formula & symmetry & functional & enthalpy of formation [eV per atom] \\
\hline
Sc3SiB5 & P-3m1 & r2SCAN+rVV10 & -0.8 \\
Sc$_{3}$O & P6$_{3}$22 & r²SCAN & -1.6 \\
Pd4Ag3Zn & P4/mmm & r²SCAN & -0.2 \\
Hg$_{2}$S$_{2}$O$_{7}$ & C2 & r2SCAN+D4 & -1.1 \\
Nb$_{3}$Ti$_{3}$Sb$_{2}$ & R32 & r2SCAN+rVV10 & -0.4 \\
In$_{16}$Mn$_{7}$CdO$_{32}$ & Cm & r2SCAN+U & -1.9 \\
Ca$_{6}$SiBi$_{2}$ & P2$_{1}$/c & r²SCAN & -0.7 \\
MoW$_{3}$Hg$_{2}$Se$_{6}$S$_{2}$ & R$\bar{3}$m & r2SCAN+rVV10 & -0.6 \\
CaRuSi3 & I4mm & r²SCAN & -0.5 \\
Lu3BiMo2O12 & P2/c & r2SCAN+U & -2.8 \\
Nb$_{4}$SiSb$_{2}$ & I4/mcm & r²SCAN & -0.5 \\
RhH$_{3}$ & Cmcm & r2SCAN+rVV10 & 0.0 \\